DFT results

At the transition-state theory on optB88-vdW//r2SCAN+rVV10 level, the reaction O-H* + Ge2H6 → O-GeH2(GeH3)* + H2 on methylated amorphous SiO2 (a model of SiOCH), with 2.8 Si-CH3 and 1.4 OH per nm² (1.45 nm² cell, gas at 10 Pa) (remark: r2SCAN+rVV10 missed its lab check on sticking probabilities; one patch of a glass that a learned potential made; the slab may have a lower form) shows a Arrhenius activation energy of the reaction from the adsorbed state (250 °C) of 1.81 eV, a log10 of the rate constant of the reaction from the adsorbed state in s⁻¹ (250 °C) of -5.7, a log10 of the reverse rate constant in s⁻¹ (250 °C) of -8.3 and a log10 of the reaction probability per collision (250 °C) of -16.6.